- SiH3(NMe2) adsorbed on hydroxylated hexagonal La2O3(0001), with 10.0 OH per nm², molecularly adsorbed at 0.83 per nm²: r²SCAN+rVV10 (remark: one of several forms of this termination; the surface is metastable, as it has a lower form) shortest interfacial H-La bond, adsorbate H to substrate La 2.50 angstrom, shortest interfacial Si-O bond, adsorbate Si to substrate O 1.75 angstrom, shortest H···N hydrogen-bond distance (surface O-H donor) 1.99 angstrom, largest Si-H bond length change upon adsorption 0.110 angstrom, largest Si-N bond length change upon adsorption 0.066 angstrom